{"compound": "InGaZnO4 with an amorphous structure", "system": "11 O atoms (those within 4 Å of the defect) at an O vacancy (charge 0; the missing O was bonded to 1 In and 3 Zn; nearest metals Zn at 1.6 Å, In at 1.7 Å, Zn at 1.8 Å, Zn at 2.8 Å and Zn at 3.3 Å)", "method": "DFT-r2SCAN", "remark": "not checked against measurements; a learned potential made the glass; includes a lasting rearrangement of the glass", "mean initial-state ΔEB(O 1s) relative to the same atoms with no defect [eV]": -0.09}
{"compound": "Ag substituting for Al at the (101)[010] symmetric tilt grain boundary in θ-CuAl2", "system": "4.34 solute atoms per nm²", "method": "PBEsol + Landauer transport", "remark": "the same calculation in r2SCAN missed its lab check on pure metals' clean boundaries; a lower structure of the clean boundary exists; may not be converged", "segregation-induced change in GB specific resistance [fΩ m²]": -0.005, "RA [fΩ m²]": 0.633, "⟨R⟩, average electron reflection probability [%]": 39.0, "Landauer conductance per unit area [×10¹⁵ S/m²]": 0.6166}